Simulation summary

- lanthanum copper indium oxide LaCu₇In₆O₁₄ (space group R3̄): hybrid DFT (HSE06) net magnetic moment μ 0.00 μ_B/atom
- silver lead zinc sulfide Ag₂PbZnS₄ (space group I4̄): r²SCAN+rVV10 net magnetic moment μ 0.00 μ_B/atom
- ilmenite CdTiO3 (space group R-3): r²SCAN+U+rVV10 net magnetic moment μ 0.00 μ_B/atom
- Rb₁₇Na₆InAl₈F₄₈ (space group Immm): DFT (r2SCAN) net magnetic moment μ 0.00 μ_B/atom
- Sc₂O₂Se (space group P2₁/m): hybrid DFT (HSE06) net magnetic moment μ 0.00 μ_B/atom
- intermetallic PtBe (space group R3̄m): DFT (r2SCAN) net magnetic moment μ 0.00 μ_B/atom
- calcium manganese oxide CaMn₂O₄ (space group Pnma): r²SCAN+U net magnetic moment μ 0.00 μ_B/atom
- lithium calcium chloride LiCa₂Cl₅ (space group P1̄): r²SCAN+rVV10 net magnetic moment μ 0.00 μ_B/atom
- magnesium titanium nitride Mg₂Ti₃N₂ (space group R3̄m): DFT (r2SCAN) net magnetic moment μ 0.00 μ_B/atom
- NaBa₂Y₃Ag₃Te₉ (space group Cmcm): DFT-PBEsol net magnetic moment μ 0.00 μ_B/atom
- SbPS₄ (space group P1̄): r²SCAN+rVV10 net magnetic moment μ 0.00 μ_B/atom
- Na₂AgZn₂TaO₆ (space group C2/m): DFT (r2SCAN) net magnetic moment μ 0.00 μ_B/atom
- Sc2Cr3O12 (space group P-1): r²SCAN+rVV10 net magnetic moment μ 0.00 μ_B/atom
- KSbO3 (space group R-3): rev-vdW-DF2 net magnetic moment μ 0.00 μ_B/atom
- Sc2Te3 (space group P-31c): DFT (r2SCAN) net magnetic moment μ 0.00 μ_B/atom
- cobalt germanide Co₇Ge (space group Pmm2): DFT (r2SCAN) net magnetic moment μ 1.50 μ_B/atom
- actinium gallium arsenide AcGaAs₂ (space group Pnma): hybrid DFT (HSE06) net magnetic moment μ 0.00 μ_B/atom
- vanadium molybdenum oxide VMoO₅ (space group P4/n): r²SCAN+U net magnetic moment μ 0.00 μ_B/atom
- TlSc₃(BO₃)₄ (space group R32): r²SCAN+rVV10 net magnetic moment μ 0.00 μ_B/atom
- yttrium indium sulfide YInS₃ (space group Pnma): DFT (r2SCAN) net magnetic moment μ 0.00 μ_B/atom
- ordered CdSe₀.₂₅S₀.₇₅ (space group Pmn2₁): DFT (r2SCAN) net magnetic moment μ 0.00 μ_B/atom
- RuSbTe (space group Pnma): DFT (r2SCAN) net magnetic moment μ 0.00 μ_B/atom
- intermetallic YPtAl (space group Pnma): DFT (r2SCAN) net magnetic moment μ 0.00 μ_B/atom
- FeW₄(N₃)₂₃NF (space group P1): r²SCAN+rVV10 (remark: the magnetic order is undecided) net magnetic moment μ 0.07 μ_B/atom
- sodium niobium fluoride Na₂NbF₆ (space group P3̄1m): DFT (r2SCAN) net magnetic moment μ 0.00 μ_B/atom
- B₅C₆N₅ (space group Cm): r²SCAN+rVV10 net magnetic moment μ 0.00 μ_B/atom
- palladium titanium oxide PdTiO₃ (space group R3̄): r²SCAN+U net magnetic moment μ 0.00 μ_B/atom
- HfZrSe4 (space group P2/m): rev-vdW-DF2 net magnetic moment μ 0.00 μ_B/atom
- Cs2K3Li3BaMgNi2As4S4 (space group P-1): DFT (r2SCAN) net magnetic moment μ 0.00 μ_B/atom
- RbSr₂Y₂Ge₂O₈(AsO₄) (space group I4₁/acd): hybrid DFT (HSE06) net magnetic moment μ 0.00 μ_B/atom
- TlZr₂AsS₂ (space group R3̄m): DFT (r2SCAN) net magnetic moment μ 0.00 μ_B/atom
- niobium arsenide Nb₃As (space group Pm3̄n): DFT (r2SCAN) net magnetic moment μ 0.00 μ_B/atom